Computed values

Crystal & Space group & Case & Theory & Remark & Result \\
\hline
CsK2I2Br & Cmmm & - & PET-OMat-S (machine-learned potential) & - & V/N 49.5 A^3/atom \\
BaCu4P2 & R-3m & - & DFT (r2SCAN) & - & density of states within about 0.2 eV of the Fermi energy 0.239 states/eV per atom \\
HfSe3 & P21/m & Rh substituting for Hf, 1 in 8 & rev-vdW-DF2 & doubtful: it includes the strain energy of another functional's geometry & energy of substitution 4.59 eV \\
As$_9$Se$_2$S$_4$ & P$\bar{1}$ & - & rev-vdW-DF2 & - & V/N 21.0 A^3/atom \\